First-principles data

Compound & Space group & Case & Functional & Remark & Result \\
\hline
w-AlN & - & N–Sc defect pair (N_i–Sc_Al), charge state +1, Cs symmetry & RPBE at r2SCAN's lattice & - & N–N bond length at the defect 1.268 Å \\
unmodified nickel (111) & - & ordered monolayer of the amine C6H7N (R-NH2 → RNH2*, R = phenyl) & optB88-vdW on rev-vdW-DF2 geometries & not checked against measurements; a small difference, which magnifies errors & energy change per molecule added on taking the packing density from 3.21 to 3.85 per nm² (negative if energy is released) -1.0 eV; energy change per molecule added on taking the packing density from 3.85 to 4.81 per nm² (negative if energy is released) -0.1 eV \\
dissociation of adsorbed Ir(CH2CHCH2)3 into adsorbed Ir(CH2CHCH2)2(CH2CHCH) and H on CH2CHCH2-precovered Ir(111) (1.9 CH2CHCH2 per nm²) & - & slab cell with a surface area of 1.61 nm² & harmonic transition-state theory on RPBE//rev-vdW-DF2 & any barrier to entering the layer is left out; may be too fast, as any rise to the separated fragments isn't counted & log10 of the reactive sticking coefficient at 300 °C, neglecting site blocking by the layer -16.8 \\
gallium zinc oxide (amorphous, 1 Ga per 1 Zn) & - & O atom (bonded to 1 Ga and 3 Zn at 1.82 to 2.13 Å), melt-quench model no. 6, without defects & r2SCAN with semicore states & such values missed their lab check; a learned potential made the glass & ¹⁷O C_Q 3.12 MHz \\
bilayer of GaSe-type Ga2SSe (Se-Ga-Ga-S from the bottom) on GaS midway between AbbA BaaB and AbbA CbbC stacking & - & site order bottom to top, uppercase = anion, coherently strained layers & optB86b-vdW & not checked against measurements & electrostatic potential offset between vacuum plateaus (top minus bottom) -245.1 mV \\
trimethylsilylated amorphous SiO2 (2.1 OSiMe3 and 2.1 OH per nm²) & - & recoil ejection of Si(OH)2 from the surface, 17.43 eV recoil of Si(OH)2 as a whole along the outward surface normal, 2 Si-O bonds to the surface, Si 4.83 Å below the highest atom, 1.45 nm² cell, 0 K, single trajectory, departing fragment = kicked atoms plus any ligands still attached, minus any atoms that broke away & r2SCAN molecular dynamics & may be off, as the trajectory didn't conserve energy well; a learned potential made the glass & kinetic energy of the leaving fragment in the normal direction, t = 340.7 fs 0.21 eV; kinetic energy of the leaving fragment in the normal direction, t = 395.72 fs 0.17 eV; kinetic energy of the leaving fragment in the normal direction, t = 454.26 fs 0.44 eV; kinetic energy of the leaving fragment in the normal direction, t = 501.87 fs 0.20 eV \\
reaction of Si(OSiH3)(OH)2–OH (model compound for SiO2) with H3PO4 and the H3O⁺ ion that cleaves the Si–O linkage in water & - & explicit solvation by 3 extra waters, 1 molar etchant in preassociated form, associative channel, distinct from the lowest channel identified & LC-ωPBE-D3(BJ)/SMD//B3LYP-D4 & this method missed its lab check & effective activation Gibbs energy at 25 °C (maximum rise above the lowest preceding minimum, reactants included) 68.1 kJ/mol \\
H_i near the interface of In0.5Ga0.5P grown pseudomorphically on GaAs(001) & - & d = 5.3 Å from interface 1 into In0.5Ga0.5P, 1 P bond(s) for q = +1, 1 Ga bond(s) for q = -1 & TASK & one site in one model; a metastable level in HSE06; its depth differs with its charge; the same calculation in HSE06 missed its lab check & energy of the +1/0 transition level relative to the valence-band edge of GaAs 1.24 eV; energy of the 0/-1 transition level relative to the valence-band edge of GaAs 0.33 eV \\
Zn(C2H5)2Cl* dissociation to Zn(C2H5)2* + Cl* at the (110) surface of tungsten & - & - & harmonic transition-state theory on r2SCAN+rVV10//rev-vdW-DF2 & the same calculation in rev-vdW-DF2 missed its lab check on barriers; a bond is so stretched that an adsorbate may be little more than its pieces; no saddle, as the path falls straight to the products & log10 k_fwd (s⁻¹) at 200 °C 12.5; log10 k_fwd (s⁻¹) at 300 °C 12.4; log10 k_fwd (s⁻¹) at 400 °C 12.4 \\
a single Ag adatom on monolayer 1T-HfSe2 & - & - & r2SCAN+rVV10 & this method missed its lab check on barriers; may depend on the cell and k-mesh & adatom migration barrier for hopping in the most favorable direction 0.216 eV \\
NH2/H-terminated GaN(10-10) (one NH2 on each surface Ga, one H on each surface N) & - & band of the bend of NH bonded to three Ga (2 modes per cell) at the reacting site after the step N-H* + SiMe3(NMe2) → N-SiMe3* + HNMe2, 1.0 nm² per periodic cell & PBEsol & not checked against measurements; another conformer than in r2SCAN+rVV10; the product may have lower forms & out-of-plane IR intensity per cell 4.0 km/mol \\
N at the Σ11 (113)[1-10] symmetric tilt grain boundary of fcc Ag & - & A = 0.70 nm² per solute & r2SCAN & not checked against measurements & segregation energy of the interstitial solute to the free surface, referenced to an interstitial site in bulk Ag, most favourable site on either fracture surface (negative favours segregation) -0.50 eV \\
reaction of OH⁻ with SiF3-CH2NH2 in water that breaks the Si-C bond (cluster model of an as-made or post-plasma low-k film) & - & microsolvated by 3 extra waters, 1 mol/L etchant, associative route & ωB97M-V/SMD//B3LYP-D4 & this method missed its lab check & gas-phase electronic contribution to the activation free energy at 25 °C 142.1 kJ/mol; continuum solvation term of the activation Gibbs energy ΔG‡ at 25 °C -38.2 kJ/mol; zero-point vibrational energy (ZPVE) contribution to the Gibbs energy of activation at 25 °C 1.4 kJ/mol; thermal enthalpy component of the free energy barrier at 25 °C -2.8 kJ/mol; ΔG‡ − ΔH‡ at 25 °C (entropic term, −TΔS‡) 6.3 kJ/mol \\
bare WC(0001), ending in W & - & ordered monolayer of the amine C18H39N (R-NH2 → RNH2*, R = octadecyl), 3.9 molecules/nm², 2 per cell & rev-vdW-DF2 & - & number of gauche defects in the chains 0 per cell; ⟨N_bonds⟩ (molecule–surface) 1 per molecule; mean d(N_mol–W_surf) 2.33 Å \\
HfB2 & P6/mmm & interstitial Si & optB86b-vdW on r2SCAN geometries & not checked against measurements; may not be converged with the cell's size; it pushes an atom of B off its site & heat of solution of Si from bulk silicon 8.31 eV \\
amorphous In-Ga-Zn oxide (In:Ga:Zn = 3:1:1) & - & In atom (with a share of the trapped electrons; neighbours O at 2.10, 2.16, 2.21, 2.32 and 2.43 Å; nearest metal In at 2.93 Å; 2.58 Å from the defect) at interstitial H (charge -1; as a hydroxyl; nearest metals Ga at 2.5 Å, In at 2.6 Å, In at 2.6 Å, Ga at 2.6 Å and In at 3.1 Å) & r2SCAN & not checked against measurements; a learned potential made the glass; metals trap two of the electrons, and in HSE06 such forms are almost never as stable as charge +1; without the cell's charged background, about 0.2 eV higher per unit of positive charge; with the core hole its sign may differ & initial-state contribution to the In 1s binding energy shift from the average over In atoms in the defect-free film 0.47 eV; change in the atom's initial-state In 1s binding energy on introducing the defect 0.51 eV \\
gaseous MoO2H(iPr-amd) & - & name: (N,N'-diisopropylacetamidinato)hydridodioxomolybdenum & ωB97X-D3(BJ) & - & zero-point energy 7.109 eV \\
gallium zinc oxide (amorphous, 5 Ga per 1 Zn) & - & O atom (bonded to 3 Ga; 3.82 Å from the defect) at interstitial H (charge -1; as a hydroxyl; nearest metals Zn at 2.5 Å, Ga at 2.5 Å, Zn at 2.6 Å, Ga at 2.8 Å and Ga at 3.0 Å) & HSE06 on r2SCAN geometries & such values missed their lab check; a learned potential made the glass; metals trap two of the electrons & ¹⁷O C_Q 6.49 MHz \\
OH-terminated amorphous InGaZnO4 (6.9 OH nm⁻²) & - & band of the Hf-Cl stretch of Cl bonded to Hf (mixed with the motion of the slab's own bonds; one mode per cell) at the reacting site before the step O-HfCl3* + H2O → O-HfCl2(OH)* + HCl (earlier: HfCl4 binds at O-H and loses Cl as HCl), 1.2 nm² per periodic cell & PBEsol & one small patch, and a learned potential made the glass; other bonds also changed, which the equation doesn't show & d_avg of the bonds involved in the stretching mode 2.317 Å \\
the aqueous cleavage of the Si-N bond of Si(NH2)3-NH2 (a cluster model of silicon nitride) by HF & - & 6 further explicit waters, etchant at 1 mol/L, associative path & ωB97M-V/C-PCM//B3LYP-D4 & this method missed its lab check; the change with temperature is unreliable; ωB97M-V's Si-N barriers are far below those from measured etch rates & lg(k/s⁻¹) per bond from Eyring theory at 80 °C and c(etchant) = 1 mol/L 6.6 \\
alpha-Al2O3 & - & Zn–F defect pair (Zn_Al–F_O), most stable geometry for each charge state & HSE06 & not checked against measurements & formation energy change ΔE_form at the VBM for defect charge -2 and a -1.5% hydrostatic change in cell volume 287 meV; formation energy change ΔE_form at the VBM for defect charge -2 and a +1.5% hydrostatic change in cell volume -294 meV; strain-induced shift in formation energy under -2% in-plane biaxial strain on (001), q = -2, E_F = E_VBM 455 meV; strain-induced shift in formation energy under +2% in-plane biaxial strain on (001), q = -2, E_F = E_VBM -1076 meV; change in defect formation energy at -1% strain under uniaxial stress along [100] for charge state -2, most favorable orientation, Fermi level at the VBM 61 meV; change in defect formation energy at +1% strain under uniaxial stress along [100] for charge state -2, most favorable orientation, Fermi level at the VBM -236 meV \\
cubic Sc2O3 & Ia-3, no. 206 & H interstitial (H_i), spin magnetic moments of 0 and 1 μB in charge states +1 and 0, respectively & r2SCAN & one charge is never the lowest (negative U); one vibration describes it poorly; from an extrapolated curve; such values missed their lab check & S_HR in charge state 0, from the geometry of charge state +1 46 \\
one Ru adatom at the triangular-microfaceted B step of the Pd(111) surface & - & - & r2SCAN+rVV10 & the adatom is metastable, as it's lower once it enters or rearranges the surface; the slab's magnetism may be an artefact & step-foot site energy referenced to the terrace -1.086 eV \\
(100)-oriented Si0.5Ge0.5 with a 2×1 surface whose dimer atoms each carry one Cl & - & etch step (*Ge)(*Si)SiCl2 + HCl(g) → (*Ge)SiCl3 + *SiH (HCl breaking the Si-Si back bond; once the site has reacted with 1 HCl), A_cell = 1.22 nm² & r2SCAN+rVV10 & includes the strain of a crowded layer; one random arrangement of the alloy & ZPE correction to the reactant adsorption energy 0.02 eV \\